Computed values

tBuNHNH2 adsorbed on α-cristobalite SiO2(101) with 4.9 single silanols per nm², coverage 0.61 × 10¹⁴ cm⁻², molecular state by r²SCAN+rVV10 → closest H···N hydrogen-bonding contact, surface O-H as donor 1.71 Å